First-principles data

Ba3Pt3Ga (space group P-1), Sr on the Ba site (next to 2 Ga and 6 Pt), 1 out of 12
functional: r2SCAN
substitution energy E_sub: -0.1 eV

Ag3PSe4 (space group Pmn21), Sb substituting for Se (site 1 of 3), 1 in 16
functional: HSE06
substitution energy E_sub: 1.3 eV

Sc5Ga2Sn (space group Fmmm), Pb on the Sn site, 1 out of 4
functional: r2SCAN+rVV10
substitution energy E_sub: 0.4 eV

NbPt9Ga2 (space group P4/mmm), Ge on the Ga site, 1 out of 4
functional: r2SCAN+SOC
remark: doubtful: it includes the strain energy of another functional's geometry
substitution energy E_sub: 1.0 eV